First-principles data

With r2SCAN+rVV10, we obtain for a gain peak (mostly the O-H stretch of hydrogen-bonded OH bonded to Si) in the infrared difference spectrum (after less before, reacting groups only, field normal to the surface, 20 cm-1 line width) of the step O-H* + HfCl4 → O-HfCl3* + HCl on α-quartz SiO2(0001) with 9.7 geminal silanols per nm² (1.4 nm² cell) (remark: such values missed their lab check in r2SCAN+rVV10; the product may have lower forms) a harmonic wavenumber of 3345 1/cm.